DFT results

BaAl2V2O8 (P-3) by r2SCAN -> V/N 16.1 Å³/atom
HfNbCrN3 (C2/m) by r2SCAN (remark: not the ground state) -> theoretical density 9.507 g cm⁻³, mean distance to the closest neighbouring atom 2.141 Å, unit-cell edge length a 5.445 Å, lattice parameter b 9.250 Å, unit-cell parameter c 5.396 Å, lattice angle β of the conventional cell 110.0 degrees
Ti6PtAl2 (P-62m) by r2SCAN -> formation energy per atom -0.47 eV per atom
In3GaTe2Se2 (R3m) by rev-vdW-DF2 -> V/N 31.6 Å³/atom
Hg2CaGe (Fm-3m) by r2SCAN (remark: doubtful: the cell is unstable against strain in DFT) -> c11 45.95 GPa, c12 55.31 GPa, c44 12.63 GPa
Fe2Pt7 (P-62m) by r2SCAN -> V/N 14.9 Å³/atom
SbAlPAs (Pmm2) by r2SCAN -> calculated band gap 0.00 eV
Hf2Fe2RhPdAl2 (P-4m2) by HSE06 -> mean density of states in a window of roughly ±0.2 eV centred on E_F 0.137 states/eV per atom, spin polarization around the Fermi energy 99.33 %, max. atomic spin moment m_s 1.227 μB